DFT results

crystal  symmetry  system  method  remark  result
the gas-phase abstraction InCl3 + CH3 → InCl2 + CH3Cl  -  -  transition-state theory with Eckart tunneling on PBE0-D3(BJ)//ωB97X-D3(BJ)  -  log10 of the rate constant in cm³ molecule⁻¹ s⁻¹ (100 °C, high-pressure limit) -17.0; log10 of the rate constant in cm³ molecule⁻¹ s⁻¹ (200 °C, high-pressure limit) -15.8; log10 of the rate constant in cm³ molecule⁻¹ s⁻¹ (300 °C, high-pressure limit) -15.1; log10 of the rate constant in cm³ molecule⁻¹ s⁻¹ (400 °C, high-pressure limit) -14.6
H interstitial in an amorphous In-Zn mixed oxide (In:Zn = 1:1 by moles of metal)  -  averaged across samples  HSE06 (relaxed in HSE06)  a learned potential made the glass; not checked against measurements; the RPA puts such levels lower in energy  transition level below conduction band (+1/-1, between each charge's most stable site, counting only the hydride at -1) -1.08 eV
t-tellurium  -  H_Te center, atoms exchanged with reservoirs of the pure elements  rev-vdW-DF2 with HSE06 band edges  an unsure finite-size correction; not checked against measurements  formation energy with Fermi level in mid gap 1.16 eV; most stable charge with Fermi level in mid gap -1 e
bare Ru(0001) surface  -  reaction MoO2Cl2 → MoO2Cl* + Cl* at a full inhibitor layer of trimethoxy(propyl)silane (bound by Si(nPr)(OMe)3 → SiC6H15O3* + ½ H2; 1.9 per nm²), 10 Pa gas pressure, 1.57 nm² cell  transition-state theory on optB88-vdW//r2SCAN+rVV10  not checked against measurements; from a constrained structure, not a true saddle; the adsorbed precursor is ionized, so this holds only at about one per cell; the inhibitors move aside, over an unknown barrier; the rate leaves out the wait in a deeper state, so may be far too fast; the top may be a constrained point on the way into the layer; with estimated vibrations  log10 of the net rate per site in s⁻¹, ignoring competing reactions (250 °C) 2.0; log10 of the net rate per site in s⁻¹, ignoring competing reactions (400 °C) 1.4; log10 of the net rate per site in s⁻¹, ignoring competing reactions (550 °C) 0.5
amorphous Si3N4 with 4.3 NH2 and 4.3 NH per nm²  -  tricarbonyl(trimethylenemethane)ruthenium adsorbed on a full inhibitor layer of benzoic acid (bound by PhCOOH + NH2* → C7H5O2* + NH3; 4.3 per nm²), less one molecule per cell,, 1.16 nm² cell  transition-state theory on ωB97M-V//r2SCAN+rVV10  not checked against measurements; one patch of a glass that a learned potential made; the slab has a lower form; with estimated vibrations  log10 of the rate constant of molecular desorption in s⁻¹ (150 °C) 11.1; log10 of the rate constant of molecular desorption in s⁻¹ (250 °C) 12.4
wurtzite-structure AlN with 4.17% of its cation sites occupied by Dy  -  fully relaxed Al46Dy2N48 supercell, one special quasi-random structure  LDA  the same calculation in r2SCAN+rVV10 missed its lab check  electromechanical coupling kt² 8.7 %
reaction SiCl2CH2CHCH2* → CH2CHCH2* + SiCl2* on Si-terminated IrSi(011) (axes b < a < c)  -  -  rev-vdW-DF2  not checked against measurements  reaction energy (each species adsorbed separately) -0.30 eV
silicon (100)-(2×1) surface with one OH group and one hydrogen atom per dimer and the groups lined up on one side of the row  -  band of the O-H stretch of hydrogen-bonded OH bonded to Si (one mode per cell) at the reacting site after the step O-H* + Hf(NEtMe)4 → O-Hf(NEtMe)3* + HNEtMe, 1.2 nm² supercell  rev-vdW-DF2  not checked against measurements; the product may have lower forms  infrared intensity (per cell, field normal to the surface) 290 km/mol
hafnium oxide (HfO2)  Pca2_1  interstitial Ru diffusion, path: the lowest for long-range travel along one line, charge +1  PBEsol  a rival form or path lies close; the supercell may bias an open shell's anisotropy; not checked against measurements  lowest principal value of the saddle's elastic dipole less the ground state's orientation average (positive if it expands the crystal) -5.8 eV; middle principal value of the saddle's elastic dipole less the ground state's orientation average (positive if it expands the crystal) 3.1 eV; highest principal value of the saddle's elastic dipole less the ground state's orientation average (positive if it expands the crystal) 18.1 eV
B-doped Σ3 (111)[1-10] symmetric tilt grain boundary in bcc Mo  -  0.69 nm² per solute atom  PBEsol  only its sign in r2SCAN was checked against measurements  Rice-Wang change in the work of separation per solute atom (negative if embrittling) (solute at its most stable site on either fracture surface) 0.88 eV
gas-phase dissociative electron attachment e⁻ + GeHMeCl2 → GeMeCl2 + H⁻  -  -  CCSD(T)//ωB97X-D3(BJ)  not checked against measurements  thermochemical threshold energy at 0 K 2.76 eV
clean anatase TiO2(101) surface  -  ordered monolayer of the alcohol C8H18O (R-OH → RO* + H*, R = octyl, H* on a surface anion), coverage 3.45 molecules nm⁻², 2 per surface cell  optB88-vdW on rev-vdW-DF2 geometries  this kind of calculation missed its lab check; such changes were mostly too negative; protons moved, so the layer isn't quite the equation's product  change in work function on coating (the step in the vacuum level, with no band bending) -1.47 eV
2H-molybdenum ditelluride  P6_3/mmc  Zr_Mo center  HSE06  less sure for a partly filled d or f shell  transition level above valence band (0/-1) 0.30 eV; transition level below conduction band (0/-1) 0.91 eV; transition level above valence band (-1/-2) 0.65 eV; transition level below conduction band (-1/-2) 0.55 eV
amorphous InGaZnO4 of low density (5.53 g/cm³)  -  Zn atom (bonded to 4 O; 3.18 Å from the defect) at interstitial H (charge -1; as H on metal; nearest metals Ga at 1.5 Å, Ga at 2.5 Å, Ga at 2.6 Å, Zn at 3.2 Å and Ga at 3.4 Å)  r2SCAN  such values missed their lab check; a learned potential made the glass; usually not the lowest form at this charge; includes a lasting rearrangement of the glass; the sign means little, as η is near 1  quadrupole coupling C_Q of ⁶⁷Zn -14.2 MHz; field-gradient asymmetry η 0.98
D022 Al3Hf  I4/mmm  Al3Ti-type (D0_22) monocrystal with (101) top facet, current flow along [010], zero surface specularity  r2SCAN + a Boltzmann size-effect model  not checked against measurements; its bulk resistivity comes from a calculation that missed its lab check  square-wire resistivity at 295 K (5 nm wide) 44.5 μΩ cm; square-wire resistivity at 295 K (10 nm wide) 26.9 μΩ cm; square-wire resistivity at 295 K (20 nm wide) 17.8 μΩ cm
substitutional N on the O site in amorphous In-Ga-O (In:Ga = 1:1)  -  for E_F at the conduction band minimum and ½N2 and ½O2 reservoirs, at the oxygen site formerly bound to gallium at 1.84 and 1.86 Å and indium at 2.08 Å  HISS  a learned potential made the glass; not checked against measurements, and a related check on crystals missed; a single hole may be bound too weakly; one site in one model  formation energy (charge 0) 4.70 eV
LaF3(0001)  -  reaction La(NMe2)2* + F* + HNMe2(g) → La(NMe2)3* + HF(g) at a top La atom (originally bonded to 9 F), 1.33 nm² cell  RPBE//r2SCAN+rVV10  not checked against measurements; a state may be metastable  reaction energy of the ligand's uptake 2.91 eV
Langmuir–Hinshelwood step cyclo[CH(O)CH2CHCHCHCH](a) + O(a) → cyclo[CH(O)CHCHCHCHCH](a) + OH(a) over Rh(111)  -  -  harmonic transition-state theory on rev-vdW-DF2  this method missed its lab check on barriers; a lower path, on which other bonds change too, may exist  log10 of the forward rate constant in s⁻¹ (200 °C, per site at unit coverages) 1.3; log10 of the forward rate constant in s⁻¹ (300 °C, per site at unit coverages) 3.4; log10 of the forward rate constant in s⁻¹ (400 °C, per site at unit coverages) 4.9; log10 of the backward rate constant in s⁻¹ (300 °C, per site at unit coverages) 0.3
pristine W(110)  -  surface W atom (bonded to 10 W, and to N of the adsorbate; 0.1 Å above the adsorbate-free surface's top heavy atom) beside intact adsorbed pyridine, surface coverage 0.88 nm⁻²  r2SCAN ΔSCF on r2SCAN+rVV10 geometries  its lab check passed, but had no case like this  core-level W 4f7/2 binding energy (from the Fermi level, calibrated to one measured line) 31.45 eV; core-level W 4f7/2 binding-energy shift (relative to the substrate's own line) 0.06 eV; initial-state part of the W 4f7/2 shift (relative to the substrate's own line) 0.16 eV; final-state (screening) part of the W 4f7/2 shift (relative to the substrate's own line) -0.10 eV
bare RuAl(110)  -  C atom (in C12H13Ru; bonded to H and 2 C, and to 2 Ru of the surface) of reacted (benzene)(1,3-cyclohexadiene)ruthenium (split into C12H13Ru (on Al and Ru) and H (on Ru)), coverage 1.00 per nm²  r2SCAN ΔSCF on r2SCAN+rVV10 geometries  not checked against measurements; other products may be lower  core-level C 1s binding-energy shift (relative to C bonded to H, 2 C and Ru in gaseous Ru(C6H6)(chd), 1.41, 1.42 and 2.21 Å from its heavy neighbours, after adding the adsorbate-free surface's work function) -0.94 eV; initial-state part of the C 1s shift (relative to C bonded to H, 2 C and Ru in gaseous Ru(C6H6)(chd), 1.41, 1.42 and 2.21 Å from its heavy neighbours, after adding the adsorbate-free surface's work function) 1.81 eV; final-state (screening) part of the C 1s shift (relative to C bonded to H, 2 C and Ru in gaseous Ru(C6H6)(chd), 1.41, 1.42 and 2.21 Å from its heavy neighbours, after adding the adsorbate-free surface's work function) -2.75 eV
Sb on Se's site in free-standing monolayer 2H-WSe2  -  -  r2SCAN+rVV10  -  most stable charge with Fermi level in mid gap -1 e
M-phase (P21/c) Hf0.5Zr0.5O2 (110) film with 7 layers of metal ions and vacuum on both sides  -  alternating Hf and Zr planes, bare surfaces  r2SCAN+rVV10  not checked against measurements; the k-mesh can miss a band edge  electron affinity (from the bulk band edge, face with the higher vacuum level) 1.96 eV; electron affinity (from the bulk band edge, face with the lower vacuum level) 1.82 eV
titanium nitride (TiN)  Fm-3m  Ag diffusion by exchange with a vacancy, on the N sublattice, in a pair with one N vacancy  optB86b-vdW on r2SCAN geometries  not checked against measurements; activation energies built on it missed their lab check  migration barrier (in all three dimensions) 3.50 eV; top of the highest hop in which the guest moves (above the lowest guest-vacancy pair) 2.01 eV
wurtzite GaN with Ca on 16.7% of the cation sites and Nb on 8.33% of the cation sites  -  stress-free, one quasi-random Ga36Ca8Nb4N48 cell  LDA  the same calculation in r2SCAN+rVV10 missed its lab check  optical permittivity perpendicular to c 6.37; optical permittivity along c 6.48
hydroxylated m-ZrO2(-111), bridging OH coverage 4.5 nm⁻²  -  dimethylbis(methylcyclopentadienyl)hafnium adsorbed, 1.33 nm² surface unit cell  transition-state theory on ωB97M-V//r2SCAN+rVV10  not checked against measurements  Arrhenius activation energy of molecular desorption (250 °C) 1.13 eV; log10 of the rate constant of molecular desorption in s⁻¹ (150 °C) 4.4; log10 of the rate constant of molecular desorption in s⁻¹ (250 °C) 7.0; log10 of the rate constant of molecular desorption in s⁻¹ (350 °C) 8.7; log10 of the rate constant of molecular desorption in s⁻¹ (450 °C) 10.0
α-Al2O3  R-3c  C on Al's site next to interstitial O, charge 0, spin 1/2, about C1 symmetry, nucleus: Al with 6 O at 1.81 to 2.08 Å, 1.88 Å from the atom with the most spin  PBEsol on HSE06 geometries  this charge is never the stable one  quadrupole coupling eQVzz/h of ²⁷Al -6.45 MHz; net spin on the atom (in its Voronoi cell) -0.002 electrons
otherwise H-covered Ge(001)-2×1  -  reaction Cl* + H* → HCl(g) (recombinative desorption) with one atom from each of two neighbouring top atoms that aren't dimerised (GeH-Cl and SnH-H), 2.56 nm² cell  transition-state theory on HSE06-D3(BJ)//r2SCAN+rVV10 with a ωB97M-V cluster correction  r2SCAN+rVV10 missed its lab check on barriers; a lower path may exist  log10 of the rate constant of crossing the barrier in s⁻¹ (300 °C) -3.6; log10 of the rate constant of crossing the barrier in s⁻¹ (400 °C) -1.1; log10 of the rate constant of crossing the barrier in s⁻¹ (500 °C) 0.7
elementary step SiF2CH3* + * → CH3* + SiF2* on Si-terminated CoSi2(111)  -  -  harmonic transition-state theory on rev-vdW-DF2  this method missed its lab check on barriers  log10 of the forward rate constant in s⁻¹ (200 °C) 4.2; log10 of the forward rate constant in s⁻¹ (300 °C) 5.5; log10 of the forward rate constant in s⁻¹ (400 °C) 6.5; log10 of the backward rate constant in s⁻¹ (300 °C, per site at unit coverages) 7.5
reaction Al(EtCp)Cl2* → Al(EtCp)Cl* + Cl* on Al/Ni-terminated NiAl(110)  -  -  harmonic transition-state theory on rev-vdW-DF2  this method missed its lab check on barriers  log10 of the forward rate constant in s⁻¹ (200 °C) 10.4; log10 of the forward rate constant in s⁻¹ (300 °C) 10.8; log10 of the forward rate constant in s⁻¹ (400 °C) 11.1; log10 of the backward rate constant in s⁻¹ (300 °C, per site at unit coverages) 11.9; log10 of the reaction probability per collision from the gas (300 °C) 0.0
amorphous SiO2 with 4.1 OH per nm²  -  reaction O-[C6H15Si]* + Ru(EtCp)2 → O-Ru(EtCp)* + [C6H15Si]EtCp (Ru(EtCp)2 = bis(ethylcyclopentadienyl)ruthenium) at a full inhibitor layer of butyl(dimethylamino)dimethylsilane (bound by SiMe2(nBu)(NMe2) + H* → SiC6H15* + C2H7N; 2.1 per nm²), less one molecule per cell,, 1.45 nm² cell, gas at 10 Pa  transition-state theory on ωB97M-V//r2SCAN+rVV10  not checked against measurements; a higher saddle may lie on the way; from a constrained structure, not a true saddle; one patch of a glass that a learned potential made; the slab has a lower form; with estimated vibrations  log10 of the net rate per site in s⁻¹, ignoring competing reactions (150 °C) -40.8; log10 of the net rate per site in s⁻¹, ignoring competing reactions (250 °C) -33.4; log10 of the net rate per site in s⁻¹, ignoring competing reactions (350 °C) -28.4
θ-TaN(0001), with a full layer of NH in the places of the next N  -  HfCl4 adsorbed, 0.89 nm² surface unit cell  r2SCAN+rVV10  its electronic state is in doubt  shortest distance from the molecule's Hf to the surface's N 2.28 Å; shortest distance from the molecule's Cl to the surface's H 2.30 Å; elongation of the molecule's most stretched Hf-Cl bond on adsorption 7 %; net Bader charge of the adsorbed molecule -0.19 e
sublimation Pr(C2H12B2N)3(s) → Pr(C2H12B2N)3(g) (C2H12B2N has SMILES [BH3-][N+]([BH3-])(C)C)  -  P21/c chain phase, primitive cell of 4 formula units  PBE0-D4//rev-vdW-DF2  the same calculation in rev-vdW-DF2 missed its lab check on differences between like compounds  static sublimation energy (no vibrations) 205.1 kJ/mol; sublimation enthalpy at 298 K (estimated as the static energy minus 2RT) 200.1 kJ/mol; D4 dispersion part of the static sublimation energy 107.2 kJ/mol